{"compound": "TiW2Ni", "space_group": "P4/nmm", "method": "r²SCAN", "mass density [g/cm³]": 13.45, "energy above the convex hull of competing phases [meV per atom]": 37, "E_coh [eV/atom]": 6.50, "total density of states (TDOS) at EF [per eV per atom]": 0.60}